| formula | symmetry | theory | remark | enthalpy of formation [eV per atom] |
|---|---|---|---|---|
| Zr2SnC MAX phase | P63/mmc | revTPSS | doubtful: it includes the strain energy of another functional's geometry | -0.97 |